Computed values

Ti solutes at the coherent Σ3 (112) twin, tilt axis [11̄0], in bcc Mo, substitutional solute on the Mo site, 2.74 atoms nm⁻² by DFT-r2SCAN (remark: the solute's site lies off the boundary plane) → shortest Ti-Mo distance 2.76 Å, Bader charge of the Ti solute 1.20 e, expansion normal to the boundary, relative to the clean one 0.00 Å